Q: What does r2SCAN+rVV10 give for the reaction Si-Si + HBr → Si-Br + H-Si of one molecule with one Si-Si bond in SiOₓ (amorphous, x = 1.75, cell formula Si40O70) (one bond (d = 2.3 Å) picked for its low-lying product, attacked Si with 3 O and 1 Si neighbours, leaving Si with 3 O and 1 Si neighbours at 110°, 110°, 111° to the bond) (remark: barely checked against measurements; the glass is a bond-switching model; other bonds change too; probably about 0.2 eV too low, to judge by coupled cluster on molecules)?
A: The transition-state energy (relative to the free gas and the empty glass) is 2.29 eV and the activation barrier (from the molecule's lowest state beside the bond) is 1.19 eV.

Q: What does r2SCAN+rVV10 on rev-vdW-DF2 geometries give for an ordered monolayer of the aminosilane C8H21NSi (O-H* + R-SiMe2(NMe2) → O-SiMe2R* + HNMe2, R = butyl) on hydroxylated rutile SnO2(110), with 4.7 terminal OH and 4.7 bridging OH per nm² (1-molecule cell, 2.33 molecules/nm²) (remark: this kind of calculation missed its lab check; sensitive to the slab's thickness; such changes were mostly too negative)?
A: The change in work function on coating (the step in the vacuum level, with no band bending) is -0.15 eV.